Calculated properties

[r²SCAN-D4//ωB97X-D3(BJ)] appearance of Cl⁺ from gaseous CH3Cl under electron impact (co-products: CH3 + 2 e⁻): 0 K thermochemical limit for the reaction = 16.42 eV
[r²SCAN-D4//ωB97X-D3(BJ)] gas-phase dissociative electron attachment e⁻ + TeEtCl → TeCl⁻ + C2H5 (remark: not checked against measurements): 0 K thermochemical limit for the reaction = -0.27 eV
[ωB97M-V//ωB97X-D3(BJ)] dissociative electron attachment to gas-phase Ir(NO) giving Ir⁻ + NO (remark: not checked against measurements; unsure, as CCSD(T) disagrees; includes a large, rough spin-orbit shift): 0 K thermochemical limit for the reaction = 0.79 eV
[CCSD(T)//ωB97X-D3(BJ)] the gas-phase dissociative electron attachment e⁻ + THF → C4H7O (SMILES [CH]1CCCO1) + H⁻, parent molecule: tetrahydrofuran (remark: not checked against measurements): 0 K thermochemical limit for the reaction = 3.23 eV
[PBE0-D3(BJ)//ωB97X-D3(BJ)] Br-loss channel forming BBr2(CO)⁻ in DEA to gaseous BBr3(CO) (remark: not checked against measurements): 0 K thermochemical limit for the reaction = 0.96 eV
[B2GP-PLYP-D3(BJ)//ωB97X-D3(BJ)] reaction LaBr2(NH2)(g) + e⁻ → LaBr2⁺(g) + NH2⁻(g) + e⁻ (remark: not checked against measurements): 0 K thermochemical limit for the reaction = 9.42 eV
[B2GP-PLYP-D3(BJ)//ωB97X-D3(BJ)] the gas-phase dissociative electron attachment e⁻ + SiHClI → SiClI + H⁻ (remark: not checked against measurements): 0 K thermochemical limit for the reaction = 1.53 eV
[ωB97M-V//ωB97X-D3(BJ)] gas-phase ion-pair dissociation e⁻ + S3 → S2⁺ + S⁻ + e⁻, parent molecule: trisulfur (remark: not checked against measurements): 0 K thermochemical limit for the reaction = 9.72 eV
[PBE0-D3(BJ)//ωB97X-D3(BJ)] the gas-phase dissociative electron attachment e⁻ + nBuSH → nPr + CH2SH⁻, parent molecule: 1-butanethiol (remark: not checked against measurements): 0 K thermochemical limit for the reaction = 2.92 eV
[r²SCAN-D4//ωB97X-D3(BJ)] the gas-phase dissociative ionization e⁻ + BCl2(StBu) → BCl2 + StBu⁺ (rearranged) + 2 e⁻ (remark: not checked against measurements): 0 K thermochemical limit for the reaction = 10.43 eV
[r²SCAN-D4//ωB97X-D3(BJ)] gas-phase dissociative ionization e⁻ + nPr → C3H6⁺ + H + 2 e⁻, parent molecule: propyl radical (remark: not checked against measurements): 0 K thermochemical limit for the reaction = 10.89 eV
[PBE0-D3(BJ)//ωB97X-D3(BJ)] dissociative electron attachment to gas-phase IrCl2(OH) forming OH⁻ and IrCl2 (remark: not checked against measurements; a ground state's spin is unsure): 0 K thermochemical limit for the reaction = 1.00 eV